Within DFT-PBEsol, a (010) film of Pt5In (about 12 Å thick, with Ni for the outermost Pt) is found to have an electron work function of 4.75 eV.
A neutral indium vacancy (next to 3 Ag, 3 Au and 6 In) in Au5Ag4In3 (Cm) (vs. pure elements, 36 atoms/cell) was studied in DFT-HSE06 (remark: doubtful: it includes the strain energy of another functional's geometry), where its E_form equals 0.63 eV.
Within MACE-MPA-0 (machine-learned potential), Ta4TiVO12 (Cm) is found to have a speed of sound (shear waves, polycrystal) of 2.962 km s⁻¹ and a Debye temperature from elastic constants of 433.9 K.
Within DFT-r2SCAN, a neutral arsenic antisite on the aluminum site (site 4 of 6) in In2Al6P5As3 (P3m1) (vs. pure elements, 64 atoms/cell) is found to have an E_form of 2.72 eV.
The (10-10) surface of CuIn (P6/mmm) (15.3 Å film) was studied in BEEF-vdW (remark: doubtful), where its density of states N(E) averaged over approximately E_F ± 0.2 eV equals 0.388 states/eV per atom.
Within DFT-r2SCAN, filled skutterudite EuFe4P12 is found to have a density of states N(E) averaged over approximately E_F ± 0.4 eV of 0.377 states/eV per atom, a spin polarization ratio near the Fermi energy of 62.87 % and a largest on-site spin moment of 6.334 μB.
La6GeTe3S2 (C2/m) was studied in DFT (LDA), where its density of states N(E) averaged over approximately E_F ± 0.4 eV equals 0.429 states/eV per atom.
the (1 1 0) Sc3RhCo2 surface (P4/mmm) (8.8 Å thick layer) was studied in vdW-DF, where its computed bandgap energy equals 0.00 eV.